Computed values

1. HfTiTa2Si4 in Pmmm: MACE-MPA-0 (machine-learned potential) lowest optical-branch frequency at the BZ center (negative for an imaginary mode) -60.95 cm-1